Computed values

Calculations on barium beryllium arsenide (Ba2BeAs2) in Ibam with r2SCAN+rVV10 yield a ∂Eg/∂p of -73.4 meV/GPa, a theoretical change in band gap per unit volumetric strain of 3.10 eV, a theoretical slope of the minimum direct gap vs. ln(V/V0) of 2.79 eV and a bulk modulus (K) of 42.2 GPa.